Task: estimate the optB88-vdW result for Ba6Zn2AgIn3 (Immm, No. 71) (remark: doubtful: it includes the strain energy of another functional's geometry).
Answer: energy of formation -0.40 eV per atom

Task: estimate the GGA-PBEsol result for LaPd2GeSb (P4/nmm).
Answer: energy of formation -0.94 eV per atom

Task: estimate the r²SCAN result for Ga2Al4P3Sb3 (P-4m2) (P-4m2 order with 44% unlike pairs).
Answer: energy of formation -0.38 eV per atom

Task: estimate the PET-OMat-S (machine-learned potential) result for Pb2GeMgTe4 (Cmmm).
Answer: energy of formation -0.36 eV per atom

Q: What does HSE give for Mg3STe2 (Imm2, No. 44) (remark: doubtful: it includes the strain energy of another functional's geometry)?
A: The energy of formation is -1.18 eV per atom.

Task: estimate the r²SCAN result for PdCo2PtIn2 (P3m1).
Answer: energy of formation -0.10 eV per atom

Task: estimate the GAM result for Ag2AuCu5 (Imma) (remark: doubtful: it includes the strain energy of another functional's geometry).
Answer: energy of formation 0.10 eV per atom

Q: What does GGA-PBEsol give for Ir7Cd (Fm-3m, No. 225)?
A: The energy of formation is 0.14 eV per atom.

Task: estimate the GGA-PBEsol result for MgCdHg2Se4 (P4mm, No. 99).
Answer: energy of formation -0.46 eV per atom

Task: estimate the HSE result for RuCo5 (P-62m, No. 189) (remark: doubtful: it includes the strain energy of another functional's geometry).
Answer: energy of formation 0.16 eV per atom

Q: What does rVV10 give for C10H8As3O6V (C2, No. 5)?
A: The energy of formation is -0.26 eV per atom.

Task: estimate the HSE result for Ag2CuAl3 (P4/mmm, No. 123) (remark: doubtful: it includes the strain energy of another functional's geometry).
Answer: energy of formation -0.04 eV per atom

Q: What does vdW-DF give for Y2ScIrIn3Sn2 (Amm2, No. 38) (remark: doubtful: it includes the strain energy of another functional's geometry)?
A: The energy of formation is -0.49 eV per atom.

Task: estimate the GGA-PBEsol result for LaIrNbO6 (P-31c).
Answer: energy of formation -2.30 eV per atom

Task: estimate the BEEF-vdW result for RuCuAl4 (C2/m).
Answer: energy of formation -0.37 eV per atom

Task: estimate the GGA-PBEsol result for Y2SnN (P6_3/mmc, No. 194).
Answer: energy of formation -1.30 eV per atom